First-principles data

We ran PBEsol on MgMn4S4Te (I-4m2) and found that its E_form is -0.47 eV/atom.
When PtNiCr6 (Pm-3) is calculated with HSE06 (remark: doubtful: a missing or small moment may come from starting with too little spin, or none), the E_form is 0.94 eV/atom.